## Si, defect pair of interstitial fluorine and interstitial oxygen (F(i)–O(i)), defect charge of -1
DFT (r2SCAN) results
remark: such values missed their lab check; one k-point can split like atoms by about 0.3 eV; the frozen core may make Si's shifts 10 to 20% too large
initial-state EB(defective) − EB(pristine) for Si 2p, averaged over 4 atoms 3.6 Å from the defect center: -0.30 eV
initial-state Si 2p BE shift vs. pristine bulk (one atom, 4.3 Å from defect center): -0.28 eV
initial-state Si 2p BE shift vs. pristine bulk (one atom, 4.4 Å from defect center): -0.26 eV
initial-state Si 2p BE shift vs. pristine bulk (one atom, 4.8 Å from defect center): -0.34 eV
initial-state Si 2p BE shift vs. pristine bulk (one atom, 5.1 Å from defect center): -0.44 eV

## beta-Si3N4, silicon vacancy defect (Vac(Si)), net charge -2, on the nitrogen lattice site with 3 N–Si bonds of 1.73 Å
DFT (r2SCAN) results
remark: such values missed their lab check; the frozen core may make Si's shifts 10 to 20% too large
initial-state Si 2p BE shift vs. pristine bulk (one atom, 1.6 Å from defect center): -0.66 eV
initial-state Si 2p BE shift vs. pristine bulk (one atom, 2.0 Å from defect center): -0.57 eV
initial-state EB(defective) − EB(pristine) for Si 2p, averaged over 2 atoms 3.2 Å from the defect center: -1.94 eV
initial-state EB(defective) − EB(pristine) for Si 2p, averaged over 2 atoms 4.1 Å from the defect center: -1.93 eV

## alpha-quartz SiO2, defect pair of substitutional nitrogen on the oxygen site and substitutional phosphorus on the silicon site (N(O)–P(Si)), defect charge of 0
DFT (r2SCAN) results
remark: such values missed their lab check
initial-state EB(defective) − EB(pristine) for Si 2p, averaged over 2 atoms 3.4 Å from the defect center: 0.33 eV
initial-state O 1s ΔBE referenced to the defect-free host (1 atom, distance to defect center 3.4 Å, algebraic minimum over 2 nonequivalent sites at that distance): -0.34 eV
initial-state O 1s core-level binding energy shift relative to the pristine crystal for an atom 3.4 Å from the defect center (higher value of 2 inequivalent site types at that distance): -0.09 eV
initial-state O 1s BE shift vs. pristine bulk (one atom, 3.7 Å from defect center): 0.16 eV
initial-state O 1s BE shift vs. pristine bulk (one atom, 3.8 Å from defect center): -0.08 eV

## zinc-blende SiGe (F-43m), substitutional cadmium on the silicon site (Cd(Si)), chemically ordered alloy, defect charge -2
DFT (r2SCAN) results
remark: such values missed their lab check; one k-point can split like atoms by about 0.3 eV; the frozen core may make Si's shifts 10 to 20% too large
initial-state EB(defective) − EB(pristine) for Si 2p, averaged over 6 atoms 3.9 Å from the defect center: -0.56 eV
initial-state EB(defective) − EB(pristine) for Si 2p, averaged over 6 atoms 4.0 Å from the defect center: -0.56 eV

## sinoite (Si2N2O), defect pair of substitutional aluminum on the silicon site and an oxygen vacancy defect (Al(Si)–Vac(O)), defect charge of -1
DFT (r2SCAN) results
remark: such values missed their lab check; the frozen core may make Si's shifts 10 to 20% too large
initial-state Si 2p BE shift vs. pristine bulk (one atom, 3.6 Å from defect center): -0.80 eV

## 4H-SiC (P63mc), interstitial F next to interstitial O, 4H polytype, charge -1, on the C site with 4 Si at 1.88 to 1.90 Å
DFT (r2SCAN) results
remark: such values missed their lab check; the frozen core may make Si's shifts 10 to 20% too large
initial-state Si 2p BE shift vs. pristine bulk (one atom, 1.4 Å from defect center): -0.15 eV
initial-state EB(defective) − EB(pristine) for Si 2p, averaged over 2 atoms 2.4 Å from the defect center: -0.56 eV
initial-state Si 2p ΔBE referenced to the defect-free host (1 atom, distance to defect center 2.8 Å, algebraic minimum over 2 nonequivalent sites at that distance): -0.28 eV
Si 2p BE(defective) − BE(pristine), initial state only, 2-atom mean for the higher-valued of 2 kinds of site at 2.8 Å from the defect centre: -0.15 eV
initial-state Si 2p BE shift vs. pristine bulk (one atom, 4.2 Å from defect center): -0.55 eV